Calculations on Cu3AgTi2(11-20) surface (P3m1, #156) (t_film = 6.7 Å) with EAM (force field) yield a surface energy of 1.5 J/m2. Calculations on RhTiAs(10-10) surface (P-62m, #189) (t_film = 16.7 Å) with PET-OMAD-S (machine-learned potential) yield a surface energy of 2.0 J/m2. With r2SCAN+rVV10, we obtain for iridium replacing palladium in PdSrPO5 (C2/c, #15) (1/4 substitution) a density of states within about 0.4 eV of the Fermi level of 0.094 states/eV per atom, a spin polarisation near the Fermi level of -6.94 %, a net spin moment of the cell of 0.996 μB and a largest spin moment on one atom of 0.274 μB. With HISS, we obtain for the (100) surface of TiVO4 (Pmma) (7.6 Å film) (remark: doubtful: it includes the strain energy of another functional's geometry) a surface energy of 0.9 J/m2.